First-principles data

r2SCAN+D3(BJ) predicts that triclinic TlIn3H4S4 [P1] (remark: doubtful) has a c of 10.96 Å.
r²SCAN predicts that trigonal RbCdYF6 [P312] (remark: doubtful: two programs disagree under PBEsol) has a c of 5.740 Å.